With PBEsol, we obtain for KNaSrCaI6 (space group R3) (+2% uniaxial strain along [11-20], other dimensions held) an E(ε) − E(0) of 1.061 meV per atom and a uniaxial stress (tension positive) of 0.441 GPa.
With PET-OMat-S (machine-learned potential), we obtain for Cd5S3Te2 (space group Imm2) a ΔE$_{f}$ of -0.55 eV atom⁻¹.
Calculations on tetragonal Ni$_{2}$MnSb (space group P4/mmm) with r²SCAN yield a density of states N(E) averaged over approximately E$_{F}$ ± 0.4 eV of 0.663 states/eV per atom and a largest atomic spin magnetic moment of 3.794 Bohr magnetons.
With r²SCAN+SOC, we obtain for FeIr6Cu (space group P4/mmm) a magnetic moment per atom of 0.56 μ_B/atom.